First-principles data

1. La<sub>2</sub>MgVO<sub>6</sub> (R-3): r2SCAN largest atomic moment 0.78 μB, magnetisation 0.10 T, lead of parallel spins over the best other order 5 meV per magnetic atom